We ran PBEsol on polar o-ZrO$_2$ with 3.12% of the cations replaced by Ca and 1.56% of the O sites left vacant as compensation ((111) film with ε$_{xx}$ = ε$_{yy}$ = -1% in the film plane, one quasirandom Zr$_{31}$CaO$_{63}$ supercell, monodomain, index 1 for the long axis, index 3 for the polarization direction relative to fluorite) (remark: not checked against measurements) and found that its piezoelectric strain coefficient d$_{33}$,f of a clamped thin film, normal to the film plane is -3.09 pm/V.